MgNiPt₂O₆ in Cmmm, no. 65 by r²SCAN+U → static permittivity 11
NiTa2O6 in P321 by r²SCAN+U and HSE06 → static permittivity 35 [measured: NiTa2O6 (P42/mnm): static permittivity 25 (ceramic, microwave frequency)]
BaCu2P2S6 in P-1 by DFT (r2SCAN) → static permittivity 11
half-Heusler HfNiSn in F4̄3m, no. 216 by DFT (r2SCAN) → static permittivity 24
Ca3Al2P4 in C2/c by DFT (r2SCAN) → static permittivity 17
RbYbO₂ in R3̄m, no. 166 by r²SCAN and HSE06 → static permittivity 13
BaMn2O3 in Immm by r²SCAN+U and HSE06 → static permittivity 19
MgSc2HfS6 in R3 by DFT (r2SCAN) → static permittivity 21
KMnP4O12 in C2/m by r²SCAN+U and HSE06 → static permittivity 5
SrTiV₂O₈ in C2/m, no. 12 by DFT (r2SCAN) → static permittivity 22
BaYAgTe₃ in P2₁/m, no. 11 by r²SCAN and r²SCAN+rVV10 → static permittivity 14
LuCuB₅O₁₀ in Ibam, no. 72 by r²SCAN and HSE06 → static permittivity 7
W₃MoTe₄Se₄ in P3m1, no. 156 by r²SCAN and r²SCAN+rVV10 → static permittivity 14
Ca₂SnO₂Se₂ in C2/m, no. 12 by DFT (r2SCAN) → static permittivity 17
SrAg₂NiF₆ in P2₁/c, no. 14 by r²SCAN+U and HSE06 → static permittivity 8
AgFe2GaTe4 in I-42m by r²SCAN+rVV10 and PBEsol+U → static permittivity 12
SrZn(SeO₄)₂ in R3̄, no. 148 by DFT (r2SCAN) → static permittivity 12
MgV₂O₆ in Amm2, no. 38 by DFT (r2SCAN) → static permittivity 12
Ga₄GeSb₂Te in I4̄2m, no. 121 by r²SCAN and r²SCAN+rVV10 → static permittivity 16
NaBaSbS₃ in P2₁/c, no. 14 by r²SCAN and r²SCAN+rVV10 → static permittivity 10
La₂O₂Se in I4/mmm, no. 139 by DFT (r2SCAN) → static permittivity 25
La₂InSbO₇ in Imma, no. 74 by DFT (r2SCAN) → static permittivity 17
BaSr₂As₂ in P3̄m1, no. 164 by r²SCAN and r²SCAN+rVV10 → static permittivity 14
Te₂O₃F₂ in P1̄, no. 2 by r²SCAN and r²SCAN+rVV10 → static permittivity 15